Simulation summary

the SrAg2(110) surface (Imma, orthorhombic) (6.2 Å thick film) was studied in DFT-PBE, where its mean nearest-neighbour distance equals 2.956 Å, its z_max − z_min of the slab's atomic positions equals 5.446 Å and its smallest interatomic separation equals 2.813 Å.
Within HSE06+D3(BJ), a (10-11) film of Te (about 10 Å thick, with Se for the outermost Te) (remark: doubtful: the step to a band edge, which was taken from another method's bands, may not hold here) is found to have a theoretical band gap Eg of 0.62 eV.
Within DFT-PBE, a (10-10) film of NbN (~8 Å thick, outermost Nb replaced by Hf) is found to have an E_vac − EF of 3.85 eV.
Within DFT-PBE, ZnCd2S3 (Cmc21, orthorhombic) is found to have a theoretical band gap Eg of 1.34 eV.
Within rSCAN, the (001) surface of VCr2O6 (P42/mnm) (8.6 Å film) is found to have a net magnetization of 0.56 μB/atom.
A sheet of AlOCl (Pmmn, orthorhombic) (number of layers: 2) was studied in HSE06@PBE, where its EA equals 1.57 eV.
Within DFT-r2SCAN, Hg6Se5Te (P3m1, trigonal) is found to have a lattice constant a of 4.416 Å and a lattice constant c of 21.71 Å.
Within LAK, the (110) surface of zinc-blende SiGe (F-43m) (15.7 Å film, hydrogen-capped) (remark: doubtful: it includes the strain energy of another functional's geometry) is found to have a surface energy referenced to the bulk and molecular H2 of 0.161 J/m^2.
the γ-Y2Si2O7(010) surface (5.4 Å thick film) was studied in DFT-PBE, where its theoretical band gap Eg equals 3.72 eV.
Within DFT-PBEsol, the MgC2(001) surface (I4/mmm, tetragonal) (8.4 Å thick film) is found to have an ionisation energy of 6.71 eV.
Within HSE06@PBE, InAlO3 (R3c) is found to have a theoretical widest DOS gap near the Fermi level EF of 4.230 eV and a theoretical gap between the highest occupied and lowest unoccupied levels of 4.230 eV.
Within DFT-PBEsol, Ga5PAs4 (R3m) is found to have a single-crystal elastic constant C13 of 34.15 GPa, a single-crystal elastic constant C33 of 149.8 GPa, a single-crystal elastic constant C44 of 39.88 GPa, a νH of 0.242, an empirical Vickers hardness estimate of 6.798 GPa and a polycrystalline longitudinal sound velocity of 5.097 km s⁻¹.